rhombohedral MgNi$_{4}$O$_{8}$ (space group R$\bar{3}$m, rhombohedral), gap: HSE06, wavelength: 589, thickness: 200 by r²SCAN+U with independent particles and HSE06's gap → abs. coeff. (589 nm) 0.01 per μm, theoretical maximum solar cell efficiency for a film 200 nm thick 7.3 %, IPA optical dielectric constant 6.59
tetragonal PtVO$_{4}$ (space group I4$_{1}$md, tetragonal), gap: HSE06, wavelength: 589, thickness: 500 by r²SCAN+U with independent particles and HSE06's gap → abs. coeff. (589 nm) 0.00 per μm, theoretical maximum solar cell efficiency for a film 500 nm thick 14.5 %, IPA optical dielectric constant 8.49
rhombohedral Mn$_{3}$WO$_{6}$ (space group R$\bar{3}$, rhombohedral), gap: HSE06, wavelength: 589, thickness: 500 by r²SCAN with independent particles and HSE06's gap → abs. coeff. (589 nm) 0.00 per μm, theoretical maximum solar cell efficiency for a film 500 nm thick 7.0 %, IPA optical dielectric constant 5.49, ν$_{d}$ 5.9
K3V3O8 (space group P-3m1), gap: HSE06, wavelength: 589, thickness: 500 by r²SCAN+U with independent particles and HSE06's gap → abs. coeff. (589 nm) 0.00 per μm, theoretical maximum solar cell efficiency for a film 500 nm thick 3.4 %, IPA optical dielectric constant 3.84, ν$_{d}$ 15.9